formula; symmetry; functional; remark; N(E) within ~0.2 eV of EF [states/eV per atom]
hexagonal AuH; P63mc, #186; vdW-DF; doubtful; 0.072